Calculated properties

## clean GaN(000-1)-2×2 with Ga adatoms, reaction H2(g) → H* + H* (dissociative adsorption; H goes to the N rest atom and H to the Ga adatom) at an adatom and the nearest rest atom (bare Ga and bare N), 1.05 nm² cell
r2SCAN+rVV10 results
H-N distance at the transition state (a bond that the reaction forms): 1.56 Å
H-Ga distance at the transition state (a bond that the reaction forms): 2.08 Å
H-H distance at the transition state (a bond that the reaction breaks): 0.92 Å
lower bound on the transition state's imaginary frequency: 719 cm-1

## bare bixbyite Y2O3(111), surface Y atom (bonded to 6 O; 1.0 Å below the surface's top heavy atom; one of 4 alike)
HSE06 ΔSCF on r2SCAN+rVV10 geometries results
remark: its lab check passed, but had no case like this; less sure for a transition metal in a compound
core-level Y 3d5/2 binding-energy shift (relative to the substrate's own line): -0.37 eV

## Al<sub>2</sub>O<sub>3</sub> with an amorphous structure, reaction Al-O + CH3OH → Al-OCH3 + H-O of one molecule with one Al-O bond, at one 1.73 Å bond picked for a low transition state, with the attacked Al bonded to 4 O, and the leaving O to 3 Al at angles of 127° and 134° to the bond
r2SCAN+rVV10 results
remark: barely checked against measurements; a learned potential made the glass; other bonds change too; probably about 0.2 eV too low, to judge by coupled cluster on molecules; the search is unsure in glasses with a metal; the attacked bond doesn't fully break; includes a lasting rearrangement of the glass
transition-state energy (relative to the free gas and the empty glass): 1.15 eV

## Ru(0001)-p(2×2)-O (θ = 1/4, hcp sites), O atom (in CO; bonded to C) of reacted Cr(CO)6 (split into C5CrO5 (on Ru) and CO (on Ru)), coverage 0.99 per nm²
r2SCAN on r2SCAN+rVV10 geometries results
remark: other products may be lower
Bader charge of O (ground state): -1.13 e
Bader charge of O (with the core hole, counting its charge): -0.72 e
adsorbate's gain of Bader electrons with the core hole (which overstates the charge transfer): 0.97